Simulation summary

GeBi3SbTe7 [#156]; rev-vdW-DF2; cell volume per atom: 32.9 Å³ per atom
GeSi2N4 [P21/m], -2.4% biaxial strain in the (001) plane; DFT-PBEsol; cell volume per atom: 10.9 Å³ per atom
SnSiO4 [C2/m]; DFT-PBEsol; cell volume per atom: 10.0 Å³ per atom
Nb2ScLaO8 [#82], -1.5% uniaxial deformation along [001]; MACE-MPA-0 (machine-learned potential); cell volume per atom: 12.9 Å³ per atom